Computed values

Within r2SCAN, a near-interface V_N–H defect in the Al2O3/GaN(0001) stack (depth 4.1 Å in the GaN, Ga-polar (0001) face against Al2O3, interface 1) (remark: one site in one model; the passivant doesn't stay bonded at the defect; not checked against measurements) is found to have an E_B for H relative to H_i 5.1 Å into GaN (E_F at GaN VBM, E_B > 0 bound) of 0.76 eV and an energy gained by moving H from an interstitial site 5.1 Å into GaN to the bound site, E_F at the gap centre of GaN of 0.76 eV.